DFT results

CaYFe3NiSi4 (space group Pmm2), spin-restricted; r2SCAN meta-GGA; cell volume per atom 15 A^3/atom
Ca3Ru (space group Cmcm); r2SCAN meta-GGA; cell volume per atom 35 A^3/atom
ReIrAl4 (space group Cmmm); r2SCAN meta-GGA; cell volume per atom 14 A^3/atom
Ni2ZnAs2 (space group R3m); r2SCAN+rVV10; cell volume per atom 15 A^3/atom